{"compound": "Ba2PbGeO6", "space_group": "P4/mmm", "method": "MACE-MPA-0 (machine-learned potential)", "heat of formation [eV per atom]": -2.0}
{"compound": "GdCo6Si6", "space_group": "P6/mmm", "method": "PBE+U", "heat of formation [eV per atom]": -0.5}
{"compound": "TlGaSe2", "space_group": "I222", "method": "LDA", "remark": "doubtful: it includes the strain energy of another functional's geometry", "heat of formation [eV per atom]": -0.3}
{"compound": "KAg2PS4", "space_group": "I-42m", "method": "PBEsol", "heat of formation [eV per atom]": -0.5}
{"compound": "Sn2SeTe", "space_group": "P4/mmm", "method": "PBEsol", "heat of formation [eV per atom]": -0.3}
{"compound": "Pb5GeS4Se2", "space_group": "C2/m", "method": "rSCAN", "remark": "doubtful: it includes the strain energy of another functional's geometry", "heat of formation [eV per atom]": -0.6}
{"compound": "CrVS4", "space_group": "P-6m2", "method": "rev-vdW-DF2", "remark": "doubtful: it includes the strain energy of another functional's geometry", "heat of formation [eV per atom]": -0.9}
{"compound": "Sc2Ge2S5", "space_group": "P-3m1", "method": "LDA", "remark": "doubtful: it includes the strain energy of another functional's geometry", "heat of formation [eV per atom]": -1.4}
{"compound": "SiGe2N4", "space_group": "P21/m", "method": "LDA", "heat of formation [eV per atom]": -0.8}
{"compound": "SrLa2Co2O7", "space_group": "Cm", "method": "PBE+U", "heat of formation [eV per atom]": -2.7}
{"compound": "In5Ga3", "space_group": "Pmmm", "method": "SevenNet-l3i5 (machine-learned potential)", "heat of formation [eV per atom]": 0.0}
{"compound": "NaLiSc2Te4", "space_group": "P4/mmm", "method": "PBEsol", "heat of formation [eV per atom]": -1.0}